Calculated properties

Fe3CoPdNi7 (Pmm2), +1.5% biaxial strain in the (001) plane
functional: PBEsol
length of lattice vector a: 3.580 Å
lattice parameter b: 3.621 Å
cell length c: 10.30 Å
theoretical density: 9.248 g/cm^3
mean distance to the closest neighbouring atom: 2.458 Å
distance from iron to the closest atom in its first coordination shell: 2.427 Å

HfTaTi2Si4 (Pmmm)
functional: PBEsol
length of lattice vector a: 3.621 Å
lattice parameter b: 4.436 Å
cell length c: 7.578 Å
theoretical density: 7.743 g/cm^3
mean distance to the closest neighbouring atom: 2.607 Å

Rb3NaV2O7 (rubidium sodium vanadium oxide) (No. 20)
functional: PBE+U
length of lattice vector a: 6.586 Å
lattice parameter b: 10.50 Å
cell length c: 14.80 Å

CdSnO2 (cadmium tin oxide) (No. 11), at 9 GPa
functional: PBE+D3(BJ)
length of lattice vector a: 5.008 Å
lattice parameter b: 3.310 Å
cell length c: 7.377 Å
theoretical density: 7.190 g/cm^3
mean distance to the closest neighbouring atom: 2.099 Å
distance from cadmium to the closest atom in its first coordination shell: 2.222 Å

Li3Ni11As7 (lithium nickel arsenide) (No. 6)
functional: PBE
length of lattice vector a: 9.330 Å
lattice parameter b: 3.723 Å
cell length c: 9.336 Å
lattice angle β of the conventional cell: 119.5 °

GeSc2Te4, two-dimensional (2D) nanosheet
functional: rev-vdW-DF2
length of lattice vector a: 4.074 Å
mean distance to the closest neighbouring atom: 2.842 Å
thickness between the outermost atoms: 10.99 Å
distance from tellurium to the closest atom in its first coordination shell: 2.778 Å
distance from tellurium to the furthest atom in its first coordination sphere: 3.029 Å

PtNi2 intermetallic (No. 164)
functional: PBEsol
length of lattice vector a: 2.628 Å
cell length c: 6.155 Å
theoretical density: 14.10 g/cm^3
mean distance to the closest neighbouring atom: 2.485 Å

HfZrO4 (hafnium zirconium oxide) (No. 59), -0.8% biaxial strain parallel to (001)
functional: LDA
length of lattice vector a: 3.516 Å
lattice parameter b: 3.516 Å
cell length c: 10.23 Å
theoretical density: 8.764 g/cm^3
mean distance to the closest neighbouring atom: 2.055 Å
distance from hafnium to the closest atom in its first coordination shell: 2.049 Å

TlInS2-II (R-3m)
functional: PBEsol
length of lattice vector a: 3.838 Å
cell length c: 21.92 Å
theoretical density: 6.829 g/cm^3
mean distance to the closest neighbouring atom: 2.764 Å
distance from sulfur to the closest atom in its first coordination shell: 2.641 Å
distance from sulfur to the furthest atom in its first coordination sphere: 2.641 Å
expt.: a = 3.83, c = 22.23 Å (α-NaFeO2 type, normal conditions, quenched high-pressure phase)

Na2TaNbO6 (P4/mmm)
functional: PBEsol
length of lattice vector a: 3.944 Å
cell length c: 7.887 Å
theoretical density: 5.628 g/cm^3
mean distance to the closest neighbouring atom: 2.130 Å
distance from sodium to the closest atom in its first coordination shell: 2.771 Å
distance from sodium to the furthest atom in its first coordination sphere: 2.807 Å

ZrSnHf2Si2O12 (No. 5), -3% uniaxial deformation along [010]
functional: LDA
length of lattice vector a: 11.38 Å
lattice parameter b: 12.26 Å
cell length c: 6.004 Å
theoretical density: 3.792 g/cm^3
mean distance to the closest neighbouring atom: 1.752 Å
distance from tin to the closest atom in its first coordination shell: 1.915 Å

GaAlB2N4 (No. 8), -1.5% uniaxial deformation along [001]
functional: PBEsol
length of lattice vector a: 10.49 Å
lattice parameter b: 2.837 Å
cell length c: 4.940 Å
theoretical density: 4.416 g/cm^3
mean distance to the closest neighbouring atom: 1.662 Å
distance from boron to the closest atom in its first coordination shell: 1.509 Å

MgCd2S2Se (P3m1), -2.4% biaxial strain in the (11-20) plane
functional: PBEsol
length of lattice vector a: 4.097 Å
cell length c: 9.888 Å
theoretical density: 4.426 g/cm^3
mean distance to the closest neighbouring atom: 2.482 Å
distance from cadmium to the closest atom in its first coordination shell: 2.504 Å
distance from cadmium to the furthest atom in its first coordination sphere: 2.609 Å

ScSb2CoO6 (C2/c)
functional: PBE+U
length of lattice vector a: 9.873 Å
lattice parameter b: 5.830 Å
cell length c: 9.836 Å
lattice angle β of the conventional cell: 108.6 °

ScAuGa intermetallic (No. 186), +0.8% biaxial strain parallel to (0001)
functional: PBE
length of lattice vector a: 4.486 Å
cell length c: 6.453 Å
theoretical density: 9.204 g/cm^3
mean distance to the closest neighbouring atom: 2.728 Å
distance from gallium to the closest atom in its first coordination shell: 2.601 Å
distance from gallium to the furthest atom in its first coordination sphere: 2.601 Å

TaNbCN (No. 186), -1.6% biaxial strain parallel to (0001)
functional: PBEsol
length of lattice vector a: 3.051 Å
cell length c: 10.66 Å
theoretical density: 11.59 g/cm^3
mean distance to the closest neighbouring atom: 2.170 Å
distance from nitrogen to the closest atom in its first coordination shell: 2.249 Å
distance from nitrogen to the furthest atom in its first coordination sphere: 2.305 Å